CaAl [Pmmn, no. 59] / DFT-r2SCAN / real part ε_1 of the complex permittivity for 633 nm light -5.4 / imaginary permittivity ε″ at 633 nm 19
MgCu5 [P-62m, no. 189] / DFT-r2SCAN / real part ε_1 of the complex permittivity for 633 nm light -16 / imaginary permittivity ε″ at 633 nm 8.2
SrLa3Ir [Imma, no. 74] / DFT-r2SCAN / real part ε_1 of the complex permittivity for 633 nm light -2.2 / imaginary permittivity ε″ at 633 nm 17
VFe5Al2 [I4/mmm, no. 139] / DFT-r2SCAN / real part ε_1 of the complex permittivity for 633 nm light 6.7 / imaginary permittivity ε″ at 633 nm 23
Ir2ZnSi [Fm-3m, no. 225] / DFT-r2SCAN / real part ε_1 of the complex permittivity for 633 nm light 3.4 / imaginary permittivity ε″ at 633 nm 17
SrRhBi [P21/m] / r²SCAN+rVV10 / real part ε_1 of the complex permittivity for 633 nm light 5.8 / imaginary permittivity ε″ at 633 nm 17
Li15Au4 [I-43d, no. 220] / DFT-r2SCAN / real part ε_1 of the complex permittivity for 633 nm light -15 / imaginary permittivity ε″ at 633 nm 8.3
Ni6AsTe2 [I4mm, no. 107] / DFT-r2SCAN / real part ε_1 of the complex permittivity for 633 nm light -4.1 / imaginary permittivity ε″ at 633 nm 13
Y6PN2S2 [C2/m, no. 12] / DFT-r2SCAN / real part ε_1 of the complex permittivity for 633 nm light -0.72 / imaginary permittivity ε″ at 633 nm 7.4
Sc3Zn2Al [P4/mmm] / DFT-r2SCAN / real part ε_1 of the complex permittivity for 633 nm light -1.3 / imaginary permittivity ε″ at 633 nm 23
PdSe2S2 [P-1, no. 2] / DFT-r2SCAN / real part ε_1 of the complex permittivity for 633 nm light -1.9 / imaginary permittivity ε″ at 633 nm 8.8
La2Rh5Ge4 [Fmmm, no. 69] / DFT-r2SCAN / real part ε_1 of the complex permittivity for 633 nm light 3.4 / imaginary permittivity ε″ at 633 nm 15
Ni5InSe [P4/mmm, no. 123] / DFT-r2SCAN / real part ε_1 of the complex permittivity for 633 nm light -10 / imaginary permittivity ε″ at 633 nm 18
SrYRu2Si2 [P4mm] / DFT-r2SCAN / real part ε_1 of the complex permittivity for 633 nm light 4.5 / imaginary permittivity ε″ at 633 nm 13
Nb2VRu3 [P4/mmm, no. 123] / DFT-r2SCAN / real part ε_1 of the complex permittivity for 633 nm light 5.9 / imaginary permittivity ε″ at 633 nm 37
Ba2Zn3InGe4 [P-4m2, no. 115] / DFT-r2SCAN / real part ε_1 of the complex permittivity for 633 nm light 6.5 / imaginary permittivity ε″ at 633 nm 23
RhPt [C2/m, no. 12] / DFT-r2SCAN / real part ε_1 of the complex permittivity for 633 nm light -33 / imaginary permittivity ε″ at 633 nm 27
Ba2CuZn6Al [R-3m] / DFT-r2SCAN / real part ε_1 of the complex permittivity for 633 nm light -6.6 / imaginary permittivity ε″ at 633 nm 21
Ca5Mg4 [I4/mmm] / DFT-r2SCAN / real part ε_1 of the complex permittivity for 633 nm light -12 / imaginary permittivity ε″ at 633 nm 8.7
Sc5RhCu4 [P4/mmm, no. 123] / DFT-r2SCAN / real part ε_1 of the complex permittivity for 633 nm light -3.3 / imaginary permittivity ε″ at 633 nm 7.4
Sr2MgPt3As4 [P-4m2, no. 115] / DFT-r2SCAN / real part ε_1 of the complex permittivity for 633 nm light -1.7 / imaginary permittivity ε″ at 633 nm 7.2
La3SbN [P4/mbm] / r²SCAN+rVV10 / real part ε_1 of the complex permittivity for 633 nm light -2.2 / imaginary permittivity ε″ at 633 nm 4.9
Sc2Pd3Cu2 [C2/m, no. 12] / DFT-r2SCAN / real part ε_1 of the complex permittivity for 633 nm light 1.8 / imaginary permittivity ε″ at 633 nm 16
ThPd [Pnma, no. 62] / DFT-r2SCAN / real part ε_1 of the complex permittivity for 633 nm light -8.3 / imaginary permittivity ε″ at 633 nm 18
Ir2ZnSn2 [Immm, no. 71] / DFT-r2SCAN / real part ε_1 of the complex permittivity for 633 nm light -2.9 / imaginary permittivity ε″ at 633 nm 10
Y5P4Te [Immm, no. 71] / DFT-r2SCAN / real part ε_1 of the complex permittivity for 633 nm light 10 / imaginary permittivity ε″ at 633 nm 6.3
Mg2Rh2P [P4/mbm] / DFT-r2SCAN / real part ε_1 of the complex permittivity for 633 nm light 8.9 / imaginary permittivity ε″ at 633 nm 15
Au4Si [Im-3m, no. 229] / DFT-r2SCAN / real part ε_1 of the complex permittivity for 633 nm light -8.8 / imaginary permittivity ε″ at 633 nm 25
SrMg11Rh [C2/m, no. 12] / DFT-r2SCAN / real part ε_1 of the complex permittivity for 633 nm light -15 / imaginary permittivity ε″ at 633 nm 14
Sc2BiAs [P63/mmc] / DFT-r2SCAN / real part ε_1 of the complex permittivity for 633 nm light 12 / imaginary permittivity ε″ at 633 nm 14
SrCaAgAu [Amm2, no. 38] / DFT-r2SCAN / real part ε_1 of the complex permittivity for 633 nm light -5.2 / imaginary permittivity ε″ at 633 nm 11
HfRuP [Pnma] / DFT-r2SCAN / real part ε_1 of the complex permittivity for 633 nm light 11 / imaginary permittivity ε″ at 633 nm 24